Simulation summary

[ωB97X-D3(BJ)] gas-phase protolysis Cu(acac)2 + (CH3)3CNH2 → Cu((CH3)3CNH)(acac) + Hacac, Hacac: acetylacetone (enol), acac: acetylacetonate: reaction entropy at 298 K and 1 bar = 24.0 J/(mol K), zero-point contribution to the reaction enthalpy = -2.8 kJ/mol
[HSE06 hybrid DFT] substitutional iron (Fe_Ga) with additional hydrogen near the a-SiO2/a-InGaZnO4 heterointerface, 2.6 Å into the a-InGaZnO4 from interface 1 (remark: one site in one model; a metastable level; the glass itself may hold the carrier; includes a wider rearrangement of the stack; not checked against measurements): transition level above valence band of amorphous InGaZnO4 (+3/+2) = 0.53 eV, transition level above valence band of amorphous InGaZnO4 (+2/+1) = 0.53 eV